{"formula": "MgIn2SnAs4", "sg": "#121", "xc": "r²SCAN+rVV10", "first-neighbor distance r(Mg–As) [angstrom]": 2.60, "first-neighbor distance r(Sn–As) [angstrom]": 2.61, "first-neighbor distance r(In–As) [angstrom]": 2.64}